{"formula": "W3B", "sg": "Cmcm", "case": "(1 0 0) slab, terminated by W3B over W3B", "xc": "r²SCAN", "work function Φ [eV]": 4.2}
{"formula": "V2MnRu", "sg": "P4/mmm", "case": "(100) surface, ending in 2 V over MnRu", "xc": "r²SCAN", "work function Φ [eV]": 3.5}
{"formula": "Y7Pd2Se2", "sg": "Imm2", "case": "(010) surface, ending in half a plane of YSe2 over Y", "xc": "r²SCAN", "work function Φ [eV]": 3.3}
{"formula": "Pt3B", "sg": "Imm2", "case": "(0 0 1) slab, terminated by B over 3 Pt", "xc": "r²SCAN", "work function Φ [eV]": 5.5}
{"formula": "AuPt2Sc3", "sg": "P4/mmm", "case": "(1 1 0) slab, terminated by AuPt2Sc3 over AuPt2Sc3", "xc": "r²SCAN", "work function Φ [eV]": 3.6}
{"formula": "InTiZrN", "sg": "P-3m1", "case": "(10-11) slab, terminated by In over Ti and N", "xc": "r²SCAN", "work function Φ [eV]": 4.0}
{"formula": "cubic Laves phase Ir2Sc", "case": "(1 1 1) slab, terminated by Sc over Ir", "xc": "r²SCAN", "work function Φ [eV]": 4.1}
{"formula": "Ti2Ag", "sg": "I4/mmm", "case": "(101) surface, ending in Ag over Ti", "xc": "r²SCAN", "work function Φ [eV]": 4.1}
{"formula": "La4NiSi3", "sg": "Pmm2", "case": "(001) surface, ending in La over Si and Ni", "xc": "r²SCAN", "work function Φ [eV]": 2.5}
{"formula": "ZnPdDy", "sg": "P-62m", "case": "(0001) slab, terminated by Dy3Pd over Pd2Zn3", "xc": "r²SCAN", "work function Φ [eV]": 3.3}
{"formula": "B19 PtV", "sg": "Pmma", "case": "(1 0 1) slab, terminated by V over Pt", "xc": "r²SCAN", "work function Φ [eV]": 3.8}
{"formula": "Ta2As", "sg": "Pnnm", "case": "(1 0 0) slab, terminated by 2 As over TaAs", "xc": "r²SCAN", "work function Φ [eV]": 4.5}
{"formula": "Fe2Ba2N3", "sg": "Cmce", "case": "(1 1 0) slab, terminated by a half layer of N over Ba", "xc": "r²SCAN", "work function Φ [eV]": 2.4}
{"formula": "CeAu4Cd2", "sg": "I4/mmm", "case": "(110) surface, ending in half a plane of Au over 2 Cd", "xc": "r²SCAN", "work function Φ [eV]": 4.2}
{"formula": "ThRh4B4", "sg": "P42/nmc", "case": "(001) surface, ending in Rh2B2 over Rh2B2", "xc": "r²SCAN", "work function Φ [eV]": 4.9}
{"formula": "Ru2AlSn", "sg": "Fm-3m", "case": "(100) surface, ending in half a plane of AlSn over 2 Ru", "xc": "r²SCAN", "work function Φ [eV]": 4.4}